Formula & Space group & System & Method & Remark & Result \\
\hline
Zr$_5$O$_4$N$_4$ & F-43m, #216 & - & r²SCAN & - & energy of formation -2.55 eV per atom \\
Zn$_2$TeS & Cm, #8 & - & r²SCAN & - & energy of formation -0.72 eV per atom \\
Cu$_3$Ge (copper germanide) & Pm-3m, #221 & (111)-oriented surface & the study of adsorption in HSE06 (starting from r2SCAN's structures) & - & adsorption energy of S by HSE06 -0.46 eV \\
Mo2Co3Si & P63/mmc & (0001) surface & RPBE & - & adsorption energy of O by RPBE -0.65 eV \\
Sc$_2$Ru$_4$SnTe (scandium ruthenium tin telluride) & P4/mmm, #123 & (113)-oriented surface & r²SCAN & - & surface energy 1.93 J/m² \\
Mg$_7$Zn$_3$Ni$_5$O$_{15}$ (magnesium zinc nickel oxide) & I4mm, #107 & - & HSE & - & volume 9.3 Å³ per atom \\
intermetallic Fe$_8$Ga & C2/m, #12 & - & r²SCAN & - & volume 11.9 Å³ per atom \\
Th$_4$Ge$_3$Bi & R-3m, #166 & (01-18)-oriented surface & r²SCAN & - & adsorption energy of whole NH3 in r2SCAN -1.11 eV \\
CsSc$_2$PaS$_4$ (cesium scandium protactinium sulfide) & R-3m, #166 & - & r²SCAN & - & bulk modulus 75 GPa \\
Rh2Pd2ZnIn3 & Pn-3m & (111) surface & r2SCAN+rVV10 & - & surface energy 1.48 J/m² \\
LiHgGaF$_6$ (lithium mercury gallium fluoride) & P-31c, #163 & - & r2SCAN+rVV10 & - & shear modulus 24 GPa; Young's modulus 66 GPa \\
Pt$_4$Sn$_4$Te$_3$S & R3, #146 & - & r2SCAN+rVV10 & - & energy of formation -0.56 eV per atom \\
InSb$_3$S$_6$ & Cmc2$_1$, #36 & - & r2SCAN+rVV10 & - & calculated least direct gap 1.62 eV \\
Li3Ba4CuP4 & P63/mmc & gap: HSE06, wavelength: 589, thickness: 500 & an independent-particle absorption spectrum (r2SCAN+rVV10, shifted to HSE06's gap) & - & calculated height of the onset of absorption above the band gap 0.52 eV; refractive index at 589 nm 3.61; birefringence at 589 nm 0.017 \\
NiCoO2 & R-3m & - & r2SCAN+U & - & energy of formation -1.23 eV per atom \\
K5Mo4SbO16 & C2/c & - & r²SCAN & - & volume 16.8 Å³ per atom \\
NiPt2B & Pnma & - & r²SCAN & the magnetic order is undecided & largest atomic moment 0.46 μB; magnetisation 0.13 T; size of the spin polarisation at Fermi level 45 %; lead of parallel spins over the best other order 3 meV per magnetic atom \\
Bi2Ti2O7 & Cc & - & r²SCAN & - & density 7.25 g/cm³; energy above competing phases 19 meV/atom; cohesive energy 5.47 eV/atom \\
intermetallic YPd$_6$Sn & Fm-3m, #225 & - & DFT-LDA & - & shear modulus 67 GPa; Young's modulus 180 GPa \\
Sc2Ti2O7 & Fd-3m & - & HSE & - & calculated band gap 3.97 eV \\
Rb$_4$CrSe$_4$ (rubidium chromium selenide) & P4$_2$/nmc, #137 & - & HSE & - & calculated band gap 1.88 eV \\
Cs2PtTe2S & P-1 & - & HSE & - & calculated least direct gap 1.75 eV; calculated band gap with spin-orbit coupling 1.70 eV \\
ZnPtV$_2$O$_8$ (zinc platinum vanadium oxide) & C2/m, #12 & - & r2SCAN+U & - & calculated band gap 2.13 eV \\
α-Mg$_2$P$_2$O$_7$ & - & - & r²SCAN & - & net moment 0.00 μB per atom \\
AgSnF$_5$ (silver tin fluoride) & C2/c, #15 & - & HSE & - & calculated band gap 3.27 eV \\
Cs$_{18}$O$_5$Te$_3$ & P2$_1$/m, #11 & - & r²SCAN & - & density 3.48 g/cm³; energy above competing phases 20 meV/atom; cohesive energy 2.37 eV/atom; states at Fermi level 0.17 per eV per atom \\
Cs2S & I4/mcm & - & r2SCAN+rVV10 & - & shear modulus 8 GPa; Young's modulus 20 GPa \\
Ba4TiBi4 & P-43n & - & r2SCAN+rVV10 & - & energy of formation -1.01 eV per atom \\
K$_2$Ba$_5$Mg$_4$Mn$_8$As$_{12}$ & I4/mmm, #139 & - & r2SCAN+rVV10 & - & elongation of the equilibrium shape 1; flatness of the equilibrium shape 4.45; share of the equilibrium shape on its main form of face 68 %; mean surface energy of the equilibrium shape 0.45 J/m²; formation energy of a 5 nm particle -0.847 eV per atom; sphericity of the equilibrium shape 0.65 \\
Li$_2$ScGe$_2$ (lithium scandium germanide) & I4/mmm, #139 & - & r²SCAN & - & density 3.97 g/cm³; energy above competing phases 46 meV/atom; cohesive energy 3.53 eV/atom; states at Fermi level 0.24 per eV per atom \\
NaLi$_{10}$Ca$_4$NbSi$_4$S$_{20}$ & C2, #5 & - & HSE & - & calculated band gap with spin-orbit coupling 2.38 eV \\
Al$_4$AsP$_3$ & P6$_3$mc, #186 & - & r²SCAN & - & volume 21.1 Å³ per atom \\